tetragonal intermetallic Mg<sub>2</sub>Co<sub>2</sub>In (space group No. 127) / DFT (r2SCAN) / volume 16.8 Å³/atom
rhombohedral potassium thallium gadolinium iodide K<sub>2</sub>TlGdI<sub>6</sub> (space group No. 146) / HSE06, on the structure from r2SCAN+rVV10 / electronic permittivity 3.41